Calculated properties

[DFT-HSE06] V_O near an interface of HfO2/SiO2/Si(001), 0.4 Å into a-SiO2 from interface 3, where SiO2 meets HfO2 (second interface), neighbours: 2 Hf, 1 Si (remark: one site in one model; one charge is only metastable; not converged with the cell's size; this method missed its lab check; includes rebonding): 1D configuration coordinate offset ΔQ, charge states +2/0 = 11.8 amu^½ Å
[DFT-HSE06] oxygen vacancy near the interface of (0001)-oriented GaN with HfO2, 0.8 Å deep in a-HfO2 on Ga-face GaN (0001), interface 1, 1 Ga + 2 Hf neighbours (remark: one site in one model; one charge is only metastable; includes a wider rearrangement of the stack; not converged with the cell's size; this method missed its lab check; includes rebonding): 1D configuration coordinate offset ΔQ, charge states 0/-2 = 27.7 amu^½ Å
[DFT-HSE06] alpha-Al2O3 (R-3c), carbon substitutional on aluminum (CAl), M_tot = 1 μ_B at q = -2, M_tot = 2 μ_B at q = -3 (remark: one charge is never the lowest (negative U); the spin is unsure): mass-weighted lattice relaxation ΔQ between the -2 and -3 charge states = 2.24 amu^½ Å, largest atomic displacement between the -2 and -3 charge states = 0.38 Å
[DFT-r2SCAN] In1 P1, antimony substitutional on indium (SbIn), M_tot = 0 μ_B at q = +2, M_tot = 1 μ_B at q = +1: mass-weighted lattice relaxation ΔQ between the +2 and +1 charge states = 1.85 amu^½ Å, largest atomic displacement between the +2 and +1 charge states = 0.11 Å